First-principles data

Task: estimate the r²SCAN+rVV10 result for KTaO₃ (210) (Pm3̄m, No. 221).
Answer: surface energy 1.4 J/m2

Task: estimate the r2SCAN result for Ca₁₆TiGe₁₅O₄₈ (011̄) (P1̄, No. 2).
Answer: surface energy 1.4 J/m2

Q: What does r2SCAN give for Fe₁₂Rh (43̄1̄1) (R3̄, No. 148)?
A: The surface energy is 2.5 J/m2.

Q: What does r2SCAN give for In₂GeTe₄ (211) (I4̄, No. 82) (remark: may be polar)?
A: The surface energy is 0.2 J/m2.

Q: What does r²SCAN+rVV10 give for the (11-20) surface of (SF6)(SeF6)7 (R-3)?
A: The surface energy is 0.1 J/m2.

Q: What does r2SCAN give for BaAu₂ (112̄2) (P6/mmm, No. 191)?
A: The surface energy is 0.6 J/m2.

Task: estimate the r2SCAN result for ordered In₀.₅Al₀.₅N (120) (Pmc2₁, No. 26).
Answer: surface energy 1.8 J/m2

Q: What does r2SCAN give for ordered Hf₁.₅Zr₀.₅C (011̄5) (R3̄m, No. 166)?
A: The surface energy is 2.1 J/m2.

Task: estimate the r²SCAN+rVV10 result for BaSbSe₂F (001) (P1̄, No. 2).
Answer: surface energy 0.2 J/m2

Q: What does r2SCAN give for the (100) surface of TlBO2 (P41)?
A: The surface energy is 0.2 J/m2.

Q: What does r2SCAN give for ScTa₄C₄ (310) (I4/m, No. 87)?
A: The surface energy is 2.1 J/m2.

Task: estimate the r2SCAN result for pyrochlore Lu₂V₂O₇ (110).
Answer: surface energy 1.1 J/m2

Q: What does r2SCAN give for TmNi₃Zn₉ (111̄) (C2/m, No. 12) (spin polarisation off)?
A: The surface energy is 1.4 J/m2.

Q: What does r2SCAN give for Zr₅NiSn₃ (112̄0) (P6₃/mcm, No. 193) (spin polarisation off)?
A: The surface energy is 1.6 J/m2.

Q: What does r²SCAN+rVV10 give for Hg₂CdS₃ (100) (Cmc2₁, No. 36)?
A: The surface energy is 0.3 J/m2.

Q: What does r2SCAN give for Tl₅Pb (001) (Cmmm, No. 65)?
A: The surface energy is 0.4 J/m2.